First-principles data

substitutional N at the O site in a-InGaZnO with In:Ga:Zn = 1:4:1 (O site, originally CN = 3 with r(O–Ga) = 1.81, 1.93, 1.94 Å) was studied in HISS (remark: a learned potential made the glass; not checked against measurements, and a related check on crystals missed; one site in one model; includes a lasting rearrangement of the glass), where its transition level ε(−/+) measured down from the CBM equals 1.91 eV and its transition level ε(−/+) measured from the VBM equals 2.28 eV.
Within transition-state theory on rev-vdW-DF2//r²SCAN+rVV10, the reaction [C4H9S]* + HfCp(NMe2)3 → NMe2* + [C4H9S]Hf(C5H5)(NMe2)2 (HfCp(NMe2)3 = (cyclopentadienyl)tris(dimethylamido)hafnium) at a full inhibitor layer of butanethiol (bound by BuSH → C4H9S* + ½ H2; 5.7 per nm²) on clean (0001) facet of Ru (cell footprint 1.57 nm², gas pressure set to 10 Pa) (remark: not checked against measurements; a structure isn't fully relaxed; a surface atom is drawn up, over an unknown barrier; an inhibitor lifts off the surface, over an unknown barrier; from a constrained structure, not a true saddle; with estimated vibrations) is found to have a log10[k(250 °C)/s⁻¹] for the adsorbed precursor state reacting of -53.4.
Within DD-RSH-CAM, a N interstitial in wurtzite cadmium selenide is found to have a dNN(N–Se) at q = +2 of 1.83 angstrom, a dNN(N–Se) at q = +1 of 1.72 angstrom, a dNN(N–Se) at q = 0 of 1.82 angstrom and a dNN(N–Se) at q = -1 of 1.89 angstrom.
a bilayer of WSSe (Se-W-S from the bottom) on WSe2 in AbA BaB stacking (sites lettered from the bottom, anions in capitals, strained to a common lattice) was studied in r²SCAN+rVV10 (remark: not checked against measurements), where its perpendicular distance between facing atomic planes of neighbouring layers equals 3.286 angstrom, its dipole potential step (upper vacuum relative to lower vacuum) equals -702.8 mV, its wavenumber of the rigid-layer shear mode equals 15.5 cm⁻¹, its layer-breathing mode (LBM) frequency for rigid layers equals 26.4 cm⁻¹ and its transferred electron density Δn (bottom layer → top layer) equals -0.08 ×10¹² cm⁻².
Within HISS, the Ga-H pair (Ga_Si–Hᵢ) in alpha-quartz silica (spin-polarized, total moment 1 μB at charge state -1 and 0 μB at charge state -2, not the lowest-energy structure but a metastable one at charge state -2) (remark: it has rearranged away from the named sites; one charge is never the lowest (negative U); the pair isn't bound at some charges; such values missed their lab check) is found to have a vertical photoionization energy for electron emission from charge state -2 of 3.99 eV and a photon energy of vertical emission on hole capture at charge -2, if radiative of 4.99 eV.
the aqueous cleavage of the In-O bond of In(OH)2(H2O)-OSn(OH)3 (a cluster model of an oxide of In, Ga, Zn or Sn, such as IGZO or ITO) by F⁻ (with 3 extra explicit water molecules and 1 M etchant, route where the new group first attaches to the metal) was studied in r²SCAN-D4/SMD//B3LYP-D4 (remark: this method missed its lab check; the change with temperature is unreliable; the metal has fewer neighbors than in many solids, so may react far more easily than its film; the metal may hold too few waters; ωB97M-V's barriers on metals are below measured ones; forms with a further bridge, which can be much lower, were left out), where its log10 of the Eyring rate constant per bond (s⁻¹) at 80 °C and 1 M etchant equals 7.9.
Within r²SCAN, an O vacancy holding two H in amorphous Ga2O3 (remark: a learned potential made the glass; not checked against measurements) is found to have a H₂ formation barrier standard deviation over sites (lowest single hop from two metal-bound H, defect charge 0) of 0.20 eV, a σ of the lowest single-hop Em over sites (H transfer from metal to metal, charge 0) of 0.43 eV and a standard deviation σ among sites of the smallest one-hop energy barrier for converting two metal-bonded hydrogen atoms into one metal-bonded hydrogen atom and a hydroxyl at charge 0 of 0.34 eV.
Within PBE0-D3(BJ)/SMD//B3LYP-D4, the aqueous cleavage of the Si-Si bond of SiH(OH)-SiH2 in the ring SiH(OH)(SiH2)3 (a cluster model of amorphous silicon) by HF2⁻ (1 M etchant, 3 more waters treated explicitly, associative channel) (remark: this method missed its lab check) is found to have a product-complex free energy at 25 °C, referenced to the free reactants of -117.7 kJ mol⁻¹.
Within r²SCAN+rVV10//rev-vdW-DF2, SiHN(CH3)2 adsorbed on Si-terminated ZrSi2(021) (axes c < a < b) (remark: the same calculation in rev-vdW-DF2 missed its lab check) is found to have a formation energy w.r.t. CH₄(g) + NH₃(g) + SiH₄(g) + H₂(g) of 0.65 eV.
A surface Zr atom (bonded to 7 O; 1.2 Å below the surface's top heavy atom; one of 3 alike) of hydroxylated (1̄11) face of monoclinic-phase ZrO₂ bearing 4.5 bridging OH groups per square nanometer was studied in PBEsol ΔSCF on r²SCAN+rVV10 geometries (remark: its lab check passed, but had no case like this; less sure for a transition metal in a compound), where its Zr 3d5/2 BE shift from the substrate signal equals 0.43 eV.
the hcp Ru(0001) / 2.4 O atoms per nm² / CsCl-type NiAl(110) junction (bottom-to-top order, commensurate at 13:7 surface unit cells, ≤1.1% strain, close-packed directions aligned) was studied in PBEsol (remark: the same calculation in r2SCAN missed its lab check; an idealized interface; the parted faces rebuild; a lower structure may exist), where its W_sep at the weakest cut equals 3.11 J m-2.
Within B2GP-PLYP-D3(BJ)//ωB97X-D3(BJ), gaseous FeF2(CO)4⁺ (sextet, cation of: tetracarbonyldifluoroiron) (remark: a ground state's spin is unsure) is found to have a ΔE_elec (doublet − sextet) of 0.57 eV.
Within HSE06, a vacancy of Al next to a vacancy of O in θ-Al2O3 in C2/m (charge -2, spin 1/2, on the Al site with 4 O at a mean 1.77 Å and the O site with 3 Al at a mean 1.83 Å, about Cs symmetry, nucleus: O with 4 Al at 1.81 to 2.02 Å, 1.99 Å from the atom with the most spin) is found to have an isotropic ¹⁷O HFCC of -92.0 MHz, an anisotropic ¹⁷O hyperfine coupling constant b (A∥ = a + 2b) of -7.97 MHz, an eQV_zz/h at the ¹⁷O nucleus of -1.32 MHz, an electric field gradient asymmetry parameter of 0.21, a Voronoi spin population of the atom of 0.067 electrons and a local s-channel spin population (PAW-sphere projection) of 0.010 electrons.
One N2 molecule in methylated silica glass (SiCOH) with three Si atoms for every two methyl groups (simulation cell Si₂₇C₁₈O₄₅H₅₄) (solute at rest in its lowest-energy site in one amorphous cell, centred 3.1 Å from the nearest atom of the solute-free host, minimum solute–host separation r(N–H) = 2.91 Å) was studied in r²SCAN+rVV10 (remark: the glass is a bond-switching model), where its highest harmonic normal-mode frequency of the gas species with the glass network fixed equals 2490 cm⁻¹, its 2nd highest guest harmonic frequency in the frozen-host approximation equals 60 cm⁻¹, its guest harm. vib. freq. (3rd highest, glass fixed) equals 40 cm⁻¹, its 4th highest guest harmonic frequency in the frozen-host approximation equals 40 cm⁻¹ and its 5th highest guest harmonic frequency in the frozen-host approximation equals 30 cm⁻¹.
A C atom (bonded to H, O and 2 C) of intact adsorbed AlMe2(OiPr) on bare C54-TiSi2(001) (coverage 0.64 per nm²) was studied in RPBE ΔSCF on r²SCAN+rVV10 geometries (remark: its lab check passed, but had no case like this; the thin slab distorts; the surface is metastable, as it has a lower form; a bond of the surface opens), where its Fermi-referenced C 1s XPS binding energy calibrated to a single measured peak equals 286.86 eV.
An O atom (bonded to 1 In, 1 Ga and 2 Zn; 3.23 Å from the defect) at an O vacancy (charge +2; the missing O was bonded to 1 In, 1 Ga and 2 Zn; nearest metals Zn at 2.0 Å, Ga at 2.1 Å, Zn at 2.1 Å, In at 2.9 Å and Zn at 3.1 Å) in low-density a-InGaZnO₄ (ρ = 4.75 g/cm³) was studied in HSE06 on r²SCAN geometries (remark: such values missed their lab check; a learned potential made the glass), where its NQCC C_Q for ¹⁷O equals 3.91 MHz.
the L12 Al3Sc(111) / 3 atomic planes of N-terminated rock-salt TiN(111) / L12 Al3Sc(111) junction (stack order bottom-up, domain matching of 1:4:1 surface cells, strains within 2.3%, close-packed directions coincident, electrodes aligned) was studied in PBEsol + Landauer transport (remark: the same calculation in r2SCAN missed its lab check on sharp joins of pure metals; an idealized interface), where its RA equals 4.24 fΩ m², its average electron reflection coefficient equals 69.8 % and its specific Landauer conductance (per unit area) equals 0.1645 ×10¹⁵ S/m².
the CH₃C(C)CH₂* + O* → CH₃C(C)CH* + OH* step on the (110) surface of Mo was studied in RPBE//rev-vdW-DF2 (remark: not checked against measurements), where its energy change of the surface reaction, each species adsorbed on its own equals 0.63 eV.
Within HSE06-D3(BJ)//r²SCAN+rVV10, the reaction Mg* + 2 Cl* + 2 NH3(g) → Mg vacancy + MgCl2(NH3)2(g) at a top Mg atom (originally bonded to 5 Cl) on (101̄4) surface of MgCl₂ (lateral cell area of 1.56 nm²) (remark: not checked against measurements) is found to have an overall reaction energy per removed atom of 1.09 eV.
Within RPBE on rescaled rev-vdW-DF2 geometries, Pd(100) with one top-layer Pd atom replaced by Mg (remark: the same calculation in rev-vdW-DF2 missed its lab check on pure metals) is found to have a Mg-for-Pd substitution energy vs. solid magnesium and palladium of -1.90 eV and a segregation energy relative to the equivalent site 3.9 Å below the surface (negative if this site is favored) of 0.22 eV.
The Ge-O pair (Ge_Si–O_N) in beta-silicon nitride in No. 176 (charge 0, spin 1/2, on the N site with 3 Si at a mean 1.73 Å, about Cs symmetry, nucleus: N with 3 Si at 1.74 Å, 3.76 Å from the atom with the most spin) was studied in HSE06 (remark: this charge is never the stable one), where its isotropic ¹⁴N hfcc equals 1.35 MHz, its dipolar hyperfine coupling T of ¹⁴N (A∥ = A_iso + 2T) equals 0.70 MHz, its CQ(¹⁴N) equals -2.39 MHz, its electric field gradient asymmetry parameter equals 0.06, its Voronoi spin population of the atom equals 0.021 electrons and its local s-channel spin population (PAW-sphere projection) equals 0.001 electrons.
N trapped at a vacancy in Fe in Im-3m (ferromagnetic, N next to 5 Fe) was studied in RPBE (remark: rough, from a coarse k-mesh), where its trace of the relaxation volume tensor equals 2.8 Å^3.
Within PBE0-D3(BJ)/SMD//B3LYP-D4, Ge–Si oxidation by Cl₂(aq) in SiGe modeled as the GeH₂(SiH₃)-SiH₃ cluster (3 additional explicit water molecules, 1 M etchant, single-step oxidation) (remark: this method missed its lab check; the change with temperature is unreliable; ωB97M-V's barriers for Ge and SiGe are far above those from measured etch rates) is found to have a log10 of the Eyring rate constant per bond (s⁻¹) at 80 °C and 1 M etchant of -0.4.
Within r²SCAN + Landauer transport, the Σ77 (645)[11-2] symmetric tilt grain boundary in CsCl-type NiAl (remark: this method missed its lab check on pure metals' clean boundaries; a lower structure may exist) is found to have a RA of 0.648 fΩ m², an average electron reflection coefficient of 41.0 % and a specific Landauer conductance (per unit area) of 0.6325 ×10¹⁵ S/m².